Compound  Symmetry  Theory  Remark  Highest-frequency Γ mode without LO–TO splitting [cm⁻¹]
AgHF2  P63/mmc  PBEsol  without LO-TO splitting  2130